Calculated properties

Compound	Space group	Case	Theory	Remark	Volume [Å^3/atom]
Au3BiIn	P3m1, no. 156	-	GGA-PBEsol	-	22
AgCN	R3m, no. 160	biaxial ε_∥ = -1%, (11-20) plane	PET-OMAD-S+D3(BJ) (machine-learned potential)	doubtful: it relaxed to a cell whose proportions differ from the given one's by over 8%	16
AlBN2	P21/m, no. 11	-	r²SCAN+D3(BJ)	-	11
Co2Ga4NiY	R-3m, no. 166	-1.5% strain applied along the [0001] axis	HISS	-	14
CaIn2Se4	P-42m	-	B3LYP	-	34
CHF3	P63, no. 173	under an applied pressure of 8 GPa	HSE06+D3	-	9
Zr2VAu	P4/mmm	-	MACE-MPA-0 (machine-learned potential)	-	19
ordered Cs1.5Rb0.5KSb	P3m1, no. 156	-	PET-MAD-S 1.6 (machine-learned potential)	-	50